Computed values

According to r²SCAN molecular dynamics, the recoil ejection of F from the surface of initially bare α-Al2O3(0001), then modified (added HF: 0.7 per nm²) (kick along the outward normal to the F atom, which has 1 F-Al bond to the surface and is outermost, 1.37 nm² cell at 0 K, one trajectory after a recoil of 8.389 eV) (remark: the fragment may still share charge with the slab where its flight was stopped) has a perpendicular kinetic energy E⊥ of F at 6.05 fs of 6.76 eV, a perpendicular kinetic energy E⊥ of F at 13.03 fs of 4.87 eV, a perpendicular kinetic energy E⊥ of F at 19.8 fs of 3.69 eV, a perpendicular kinetic energy E⊥ of F at 28.77 fs of 2.73 eV and a perpendicular kinetic energy E⊥ of F at 39.27 fs of 2.21 eV.
At the r²SCAN molecular dynamics level, the recoil ejection of F from the surface of initially bare TiN(100), then modified (N replaced by 3 F: 1.4 per nm²) (kick along the outward normal to the F atom, which has 5 F-Ti bonds to the surface and lies 2.01 Å below the highest atom, 0.71 nm² cell at 0 K, one trajectory after a recoil of 9.946 eV) shows a perpendicular kinetic energy E⊥ of F at 5.41 fs of 9.45 eV, a perpendicular kinetic energy E⊥ of F at 11.08 fs of 8.00 eV, a perpendicular kinetic energy E⊥ of F at 16.33 fs of 6.15 eV, a perpendicular kinetic energy E⊥ of F at 23.67 fs of 4.47 eV, a perpendicular kinetic energy E⊥ of F at 32.08 fs of 3.55 eV and a perpendicular kinetic energy E⊥ of F at 39.88 fs of 2.91 eV.
According to r²SCAN molecular dynamics, the recoil ejection of F from the surface of initially clean Ge(100)-p(2×2) (asymmetric dimers) with 4.7 F/nm² added (kick along the outward normal to the F atom, which has 1 F-Ge bond to the surface and is outermost, 1.28 nm² cell at 0 K, one trajectory after a recoil of 5.18 eV) has a perpendicular kinetic energy E⊥ of F at 7.81 fs of 3.79 eV, a perpendicular kinetic energy E⊥ of F at 17.49 fs of 2.20 eV, a perpendicular kinetic energy E⊥ of F at 30.19 fs of 1.27 eV, a perpendicular kinetic energy E⊥ of F at 43.3 fs of 0.87 eV and a perpendicular kinetic energy E⊥ of F at 61.89 fs of 0.62 eV.